Simulation summary

NiSi2 deposition by thermal ALD with successive exposures of silicon-terminated NiSi2(111) to Ni[MeC(NMe)2]2, Si2Cl6 and H2 (doses: 10 Pa for 2 s then 100 Pa for 10 s then 100 Pa for 10 s, with 5 s purges, Me-amd: N,N'-dimethylacetamidinate) was studied in a mean-field microkinetic model on rev-vdW-DF2 (worse than guessing on published processes) (remark: this model missed its lab check; growth from the precursor alone may be false; the precursor already loosens a ligand as it lands; the model has no sink for the precursor's carbon, so any that stays limits growth; saturation is unsure, as dense layers rebuild the surface; no growth of NiSi2, with solid C favoured; that may be false, as this functional puts deposition too far uphill; not yet steady), where its net Ni GPC at 200 °C equals 0.00 atoms/nm² and its net Si GPC at 200 °C equals 0.00 atoms/nm².